Computed values

HSE06+D3(BJ) predicts that C4H9NO4Se in Pc (remark: doubtful) has an average electron effective mass of 2.46 mₑ.